DFT results

DFT (r2SCAN) predicts that TlSbO4 (P2/c) has a mass density of 8.33 g/cm^3, a decomposition energy ΔE<sub>d</sub> (compound minus competing phases) of 8 meV/atom and an E<sub>coh</sub> of 3.90 eV per atom.